Computed values

a-GaZnO (Ga:Zn = 2:1), Ga atom (bonded to 4 O; 2.52 Å from the defect) at interstitial H (charge -1; as a hydroxyl; nearest metals Ga at 2.5 Å, Ga at 2.5 Å, Zn at 2.9 Å, Ga at 3.0 Å and Ga at 3.2 Å) by r²SCAN (remark: not checked against measurements; a learned potential made the glass; metals trap two of the electrons, and in HSE06 such forms are almost never as stable as charge +1; includes a lasting rearrangement of the glass; without the cell's charged background, about 0.2 eV higher per unit of positive charge; with the core hole its sign may differ) => initial-state chemical shift of the Ga 1s binding energy from its mean in the defect-free film 0.04 eV, initial-state gallium 1s core-electron binding energy minus that of the same atom without the defect 0.05 eV